Simulation summary

[PET-MAD-S 1.6 (machine-learned potential)] TiSe2, sheet: average in-plane Young's modulus of the sheet = 64.11 N/m
[PBEsol] indium(II) sulfide (InS), two-dimensional structure: average in-plane Young's modulus of the sheet = 56.98 N/m
[rev-vdW-DF2] HfSSe, two-dimensional structure: average in-plane Young's modulus of the sheet = 76.54 N/m
[PBE] TiSeTe, sheet: average in-plane Young's modulus of the sheet = 51.00 N/m
[PET-OMAD-S (machine-learned potential)] ordered InSe0.5S0.5, two-dimensional structure: average in-plane Young's modulus of the sheet = 47.91 N/m
[PET-MAD-S 1.6 (machine-learned potential)] AgGaSSe, two-dimensional structure: average in-plane Young's modulus of the sheet = 18.69 N/m
[PBEsol] MoS2, sheet: average in-plane Young's modulus of the sheet = 133.2 N/m
[PET-OMat-S (machine-learned potential)] CdBr2, sheet: average in-plane Young's modulus of the sheet = 21.63 N/m
[PET-MAD-S 1.6 (machine-learned potential)] ordered W0.5Mo0.5S2, two-dimensional structure: average in-plane Young's modulus of the sheet = 106.5 N/m
[LDA] MoSeTe, sheet: average in-plane Young's modulus of the sheet = 105.9 N/m
[PET-OMat-S (machine-learned potential)] GST-124 (GeSb2Te4), two-dimensional structure: average in-plane Young's modulus of the sheet = 55.20 N/m
[PET-OMat-S (machine-learned potential)] tantalum(IV) selenide (TaSe2), two-dimensional structure: average in-plane Young's modulus of the sheet = 63.48 N/m